Crystal; Symmetry; System; Functional; Remark; Result
hexagonal SrPd₅; P6/mmm; -; r2SCAN; not checked against measurements; "resistivity–mean free path product for transport along a, constant-λ approximation 13.0 ×10⁻¹⁶ Ω m²; ρ₀λ product along c (constant mean free path approximation) 7.28 ×10⁻¹⁶ Ω m²; orientation-averaged ρ₀λ figure of merit in the constant-mean-free-path approximation 10.3 ×10⁻¹⁶ Ω m²"
fivefold-coordinated site on GaF₃(01-12); -; reaction Ga* + 3 F* + 3 HCOOH(g) → Ga vacancy + Ga(HCOO)3(g) + 3 HF(g) at a top Ga atom (originally bonded to 5 F), 2.01 nm² cell; rev-vdW-DF2//r²SCAN+rVV10; r2SCAN+rVV10 missed its lab check on which materials etch; overall reaction energy, normalized per atom removed 3.21 eV